{"compound": "H-terminated Si0.5Ge0.5(100)-(2×1) with one H per dimer atom", "system": "etch step (*Ge)(*Si)Ge(OH)2 + H2O(g) + H2O(g) → (*Ge)Ge(OH)3 + *SiH + H2O(g) (H2O breaking the Ge-Si back bond, with a second H2O as the proton's relay; once the site has reacted with 1 H2O), at the Ge coordinated before reaction to two O (1.79, 1.80 Å), one Si (2.40 Å) and one Ge (2.44 Å), the 2.40 Å bond breaking, 1.22 nm² cell", "method": "r²SCAN+rVV10", "remark": "this method missed its lab check on barriers; a lower path may exist; one random arrangement of the alloy", "energy barrier from the adsorbed reactants to the transition state [eV]": 2.20, "energy of the transition state with respect to the infinitely separated reactants [eV]": 1.13, "activation energy of the reverse reaction starting from the adsorbed products [eV]": 1.45}
{"compound": "SiCl4 adsorbate on the silicon-terminated (111) face of NiSi2 already covered by 15.6 additional silicon atoms per square nanometer", "system": "slab area 1.15 × 10⁻¹⁴ cm² per cell", "method": "RPBE//rev-vdW-DF2", "remark": "the same calculation in rev-vdW-DF2 missed its lab check on clean surfaces", "adsorbate binding energy (negative = attractive) [eV]": 0.24, "change in adsorption energy relative to the clean surface (positive = weaker binding) [eV]": 0.01}
{"compound": "Al2O3 on the cation-terminated (001) face of In0.5Ga0.5As", "system": "Ga atom (bonded to 1 O at 1.89 Å, 1 Cl at 2.26 Å and 2 As at 2.45 to 2.53 Å; bonded to the added Cl; 0.6 Å into the In0.5Ga0.5As from the interface) at a Ga dangling bond (backed by two As and one O) with added Cl (charge 0; 0.1 Å into the In0.5Ga0.5As from the interface) in a stack", "method": "HSE", "remark": "one small model of the interface; the alloy is an ordered stand-in", "ground-state IAO charge of Ga [e]": 0.56}
{"compound": "an O vacancy with added H near the interface of monoclinic HfO2(001) on amorphous SiO2", "system": "0.6 Å into the amorphous SiO2 from interface 1", "method": "HSE", "remark": "one site in one model; the passivant doesn't stay bonded at the defect; a nearby site is lower; a lower state of another sort isn't counted; includes a wider rearrangement of the stack; this method missed its lab check", "height of the +3/+1 charge-state transition level above the valence band maximum of monoclinic HfO2 [eV]": 2.97}
{"compound": "one Co atom adsorbed on two Mo monolayers grown pseudomorphically on Ta(110)", "method": "RPBE", "remark": "the same calculation in r2SCAN+rVV10 missed its lab check on metal adatoms; the added element's arrangement is assumed", "adatom adsorption energy E_ads (gas-phase atom as zero, negative if bound) [eV]": -3.763}
{"compound": "(CH3)3CNH2 on Ru(0001) with 1.3 DMBD nm⁻² preadsorbed", "system": "1.59 nm² cell, dmbd: 2,3-dimethylbutadiene", "method": "rev-vdW-DF2", "remark": "this method missed its lab check on clean surfaces", "adsorbate binding energy (negative = attractive) [eV]": -1.23}
{"compound": "gaseous Ag(N2)", "system": "name: (dinitrogen)silver", "method": "binary-encounter-Bethe (BEB) theory on G0W0 levels//ωB97X-D3(BJ)", "remark": "not checked against measurements", "kiz (Maxwellian, Te = 2 eV) [m³/s]": 7.5e-16, "kiz (Maxwellian, Te = 3 eV) [m³/s]": 3.7e-15, "kiz (Maxwellian, Te = 5 eV) [m³/s]": 1.7e-14, "kiz (Maxwellian, Te = 10 eV) [m³/s]": 7e-14}
{"compound": "HfZrO4", "space_group": "P21", "system": "Br on O's site, an ordered alloy, on the 2a site with 2 Zr + 1 Hf + 1 O neighbours at a mean 2.21 Å", "method": "DD-RSH-CAM", "remark": "the carriers may be the host's own; a further charge may be stable; this method missed its lab check", "max. stable charge state q [e]": 1, "minimum stable charge state [e]": -1}
{"compound": "amorphous TiSi2O6", "system": "reaction Si-O + H2O → Si-OH + H-O of one molecule with one Si-O bond, mean over 3 typical bonds", "method": "r²SCAN on r²SCAN+rVV10 geometries", "remark": "the same calculation in r2SCAN+rVV10 missed its lab check on reaction energies; a learned potential made the glass; the search is unsure in glasses with a metal; at some sites the attacked bond doesn't fully break", "ΔE_rxn (vs. free molecule + empty glass, negative = favourable) [eV]": 0.28}
{"compound": "a-InZnO (In:Zn = 1:2)", "system": "In atom (bonded to 5 O at 2.04 to 2.47 Å), quenched sample no. 4, free of defects", "method": "LAK on r²SCAN geometries", "remark": "such values missed their lab check, which had only other elements; a learned potential made the glass", "C_Q (e²qQ/h) of ¹¹⁵In [MHz]": 187}
{"compound": "tantalum heminitride", "space_group": "P-31m", "system": "point defect Ir_{Ta}", "method": "optB86b-vdW on r²SCAN geometries", "remark": "not checked against measurements", "solution energy of Ir relative to bulk Ir and bulk Ta [eV]": 2.62}
{"compound": "a-In2O3:H_i", "system": "realization no. 5 of the 180-atom cell, electron chemical potential at the CBM, atomic reference ½H2", "method": "HSE06 (relaxed in HSE06)", "remark": "a learned potential made the glass; the activation energy is too high, to judge by measurements", "formation plus migration energy for long-range diffusion, from the lowest-energy site, charge state +1 [eV]": -0.27}
{"compound": "a-InZnO (In:Zn = 5:1)", "system": "O atom (bonded to 3 In; to 4 In without the defect; 2.78 Å from the defect) at an O vacancy holding two H (charge 0; as two H on metals; the missing O was bonded to 2 In and 1 Zn; nearest metals Zn at 2.0 Å, In at 2.2 Å, In at 2.5 Å, Zn at 2.7 Å and In at 3.5 Å)", "method": "r²SCAN", "remark": "not checked against measurements; a learned potential made the glass; includes a lasting rearrangement of the glass; with the core hole its sign may differ", "initial-state O 1s core-level shift (CLS) from the mean O binding energy in the defect-free film [eV]": -0.36, "initial-state O 1s core-level binding energy shift relative to the same atom in the defect-free structure [eV]": -0.12}
{"compound": "wurtzite GaN co-doped with Ca (16.7% of cation sites) and Zr (16.7% of cation sites)", "system": "Ga32Ca8Zr8N48 SQS (one configuration), (0001) film strained biaxially by -2%, homogeneous +P to -P or reverse switching through the layered hexagonal structure", "method": "r²SCAN+rVV10", "mean anion displacement relative to the cations [angstrom]": 1.320, "anion effective charge Z_eff averaged over its displacement [e]": -2.95}
{"compound": "rutile GeO2 (P42/mnm) doped with H on 1.04% of the O sites (7.5×10²⁰ cm⁻³)", "system": "periodic neutral impurities, r2SCAN lattice of the undoped host, spin-orbit coupling neglected", "method": "r²SCAN", "remark": "not checked against measurements", "height of the Fermi level above the conduction band bottom in the undoped crystal with the same free-electron density and a uniform neutralising background [eV]": 0.897}
{"compound": "a-GaZnO (Ga:Zn = 1:5)", "system": "O atom (neighbours Zn at 1.84 Å (which has 4 O), Zn at 1.88 Å (4 O), Zn at 1.89 Å (4 O); 3.08 Å from the defect) at an O vacancy holding two H (charge 0; as two H on metals; the missing O was bonded to 4 Zn; nearest metals Zn at 2.0 Å, Zn at 2.1 Å, Zn at 2.4 Å, Zn at 2.8 Å and Zn at 2.9 Å)", "method": "HSE06 on r²SCAN geometries", "remark": "such values missed their lab check; a learned potential made the glass; includes a lasting rearrangement of the glass", "¹⁷O quadrupole coupling constant (C_Q) [MHz]": 5.15, "asymmetry ηQ of the quadrupole coupling tensor": 0.33}
{"compound": "amorphous InGaZnO4 with 6.9 OH per nm²", "system": "surface Zn atom (bonded to 4 O; 2.6 Å below the adsorbate-free surface's top heavy atom) beside the adsorbed product of the step O-H* + O-AlCl2* → (O)2AlCl* + HCl (earlier: AlCl3 monomer binds at O-H and loses Cl as HCl), coverage 0.86 per nm²", "method": "PBEsol ΔSCF on r²SCAN+rVV10 geometries", "remark": "its lab check passed, but had no case like this; one small patch, and a learned potential made the glass; the surface is metastable, as it has a lower form; the product may have lower forms", "Zn 2p3/2 relative binding energy (substrate line set to zero) [eV]": 0.00}
{"compound": "Al8SbAs7", "space_group": "F-43m", "system": "point defect Pd_{i}, ordered compound, μi set to the pure elements", "method": "r²SCAN with HSE06 band edges", "remark": "a lower state may be missing; not checked against measurements", "formation energy for EF in the middle of the band gap [eV]": 0.79, "favoured charge state with the Fermi energy at the middle of the band gap [e]": 0.00}
{"compound": "c-boron nitride", "system": "point defect Fe_{B}, charge 0, spin 5/2, about Td symmetry, nucleus: B with 4 N at 1.56 Å, 3.61 Å from the atom with the most spin, mean of 6 alike", "method": "r²SCAN on HSE06 geometries", "remark": "in a test radical the isotropic part was over 25% off the all-electron value", "isotropic ¹¹B hyperfine coupling constant [MHz]": -0.05, "¹¹B anisotropic hyperfine constant b (A∥ = a + 2b) [MHz]": 0.52}
{"compound": "diamond cubic Si", "space_group": "Fd-3m", "system": "S on Si's site next to interstitial F, charge 0, spin 1/2, about Cs symmetry, nucleus: Si with 4 Si at 2.36 to 2.37 Å, 8.06 Å from the atom with the most spin", "method": "r²SCAN on HSE06 geometries", "remark": "probably depends on the cell's size; sensitive to the k-mesh; the isotropic part lacks core polarization", "isotropic HFCC of ²⁹Si [MHz]": -18.5, "anisotropic HF interaction constant b for ²⁹Si (defined by A∥ = a + 2b) [MHz]": -0.33}
{"compound": "normal spinel magnesium aluminum oxide", "system": "point defect S_{O}", "method": "r²SCAN with HSE06 band edges", "remark": "the host's gap may be too narrow", "E(2+/+) - E_VBM [eV]": 1.36, "E_CBM - E(2+/+) [eV]": 5.82, "E(+/0) - E_VBM [eV]": 1.74, "E_CBM - E(+/0) [eV]": 5.44}
{"compound": "surface-hydroxylated (0001) α-Al2O3 (areal density of bridging OH = 15.3 nm⁻²)", "system": "surface O atom (bonded to H and 2 Al, and to Zn of the adsorbate; 0.1 Å above the adsorbate-free surface's top heavy atom) beside the adsorbed product of the step O-H* + O-ZnEt* → (O)2Zn* + C2H6 (earlier: ZnEt2 binds at O-H and loses Et as C2H6), adsorption density 0.73 nm⁻²", "method": "PBEsol ΔSCF on r²SCAN+rVV10 geometries", "remark": "its lab check passed, but had no case like this; the product may have lower forms", "O 1s BE (vs. E_vac of the adsorbate-free surface, one-point calibration to experiment) [eV]": 536.98, "O 1s relative binding energy (substrate line set to zero) [eV]": 2.64}
{"compound": "gaseous InH2", "system": "name: indium dihydride", "method": "binary-encounter-Bethe (BEB) theory on Hartree-Fock orbitals with an ωB97M-V threshold", "remark": "this method missed its lab check", "peak electron-impact TICS [Å²]": 5.40}
{"compound": "near-interface H interstitial at Al2SiO5 on GaN(0001)", "system": "in GaN, 1.8 Å from the Ga-face GaN(0001)/Al2SiO5 interface (no. 1), bonded to 1 N for q = +1 and 1 Ga for q = -1", "method": "r²SCAN", "remark": "one site in one model; shallow levels aren't counted; its depth differs with its charge", "thermodynamically stable charge state for EF at the GaN valence band maximum [e]": 1, "lowest-energy charge state with the Fermi level at the GaN CBM [e]": -1}
{"compound": "gas-phase dissociation Mo(C2Me2)(CO)5 → Mo(CO)5 + MeC≡CMe", "system": "C2Me2: 2-butyne", "method": "r²SCAN-D4//ωB97X-D3(BJ)", "remark": "not checked against measurements", "bond dissociation energy (BDE) at 0 K [eV]": 1.13}
{"compound": "OH-terminated α-cristobalite SiO2(101) with 4.9 single Si-OH groups per nm²", "system": "band of the O-H stretch of hydrogen-bonded OH bonded to Hf and Si (one mode per cell) at the reacting site before the step O-HfCl3* + O → O-HfOCl2* + Cl (earlier: HfCl4 binds at O-H and loses Cl as HCl), computational cell 1.6 nm² in area", "method": "r²SCAN+rVV10", "mean bond length ⟨r⟩ of the stretching bonds [angstrom]": 0.978, "Cartesian spring constant between the bonded atoms along the internuclear axis [eV/Å²]": 42.9, "H-bond contact distance between H and O [angstrom]": 2.15}
{"compound": "a-InZnO (In:Zn = 2:1)", "system": "Zn atom (neighbours O at 1.93, 2.04 and 2.11 Å; H at 1.70 Å; nearest metal Zn at 2.73 Å; 1.7 Å from the defect) at an O vacancy holding one H (charge +1; as H on metal; the missing O was bonded to 1 In and 2 Zn; nearest metals Zn at 1.9 Å, In at 1.9 Å, Zn at 2.4 Å, In at 3.4 Å and In at 3.5 Å)", "method": "r²SCAN", "remark": "not checked against measurements; a learned potential made the glass; without the cell's charged background, about 0.2 eV higher per unit of positive charge; with the core hole its sign may differ", "initial-state Zn 1s core-level shift (CLS) from the mean Zn binding energy in the defect-free film [eV]": 1.12, "initial-state Zn 1s core-level binding energy shift relative to the same atom in the defect-free structure [eV]": 0.87}
{"compound": "4H-carborundum", "system": "Si_{C}-Si_{C} complex, 4H polytype, charge +1, spin 1/2, on the hexagonal site of C and the hexagonal site of C, about Cs symmetry, nucleus: Si with 4 C at 1.86 to 1.89 Å, 3.75 Å from the atom with the most spin, mean of 2 alike", "method": "r²SCAN on HSE06 geometries", "integrated spin magnetization in the atom's Voronoi volume [electrons]": 0.004}
{"compound": "layer of adsorbed 2,4-pentanedionate on the Al-terminated (10-11) facet of Ni2Al3", "system": "1.21 nm² cell, acac: acetylacetonate", "method": "rev-vdW-DF2", "remark": "a forced packing, past saturation", "φ (coverage 4.1 nm⁻²) [eV]": 2.96, "Δq_Bader per adsorbate (mean, negative for electron gain) at 4.1 nm⁻² [e]": -2.23}
{"compound": "wurtzite CdSe (P63mc) with In on 2.78% of the Cd sites (4.9×10²⁰ cm⁻³)", "system": "periodic array of neutral dopants, at the undoped r2SCAN+rVV10 lattice, no spin-orbit coupling", "method": "r²SCAN", "remark": "not checked against measurements", "free-electron-to-donor ratio n/ND": 1}
{"compound": "monoclinic zirconium oxide", "system": "point defect C_{O}, on O bonded to 4 Zr at 2.21 Å on average, magnetization 1 μB per cell at charge -1 and 0 μB per cell at charge -2", "method": "HSE", "remark": "one charge is never the lowest (negative U)", "E(−/2−) - E_VBM [eV]": 2.79, "E_CBM - E(−/2−) [eV]": 2.50}
{"compound": "Sr_i in amorphous Ta2O5", "system": "q = +2 e, averaged over the simulation cells", "method": "DD-PBE0 on r²SCAN geometries", "remark": "not checked against measurements; a learned potential made the glass; a lower path may be missing", "Em (10 Å, from lowest-energy site) [eV]": 3.03}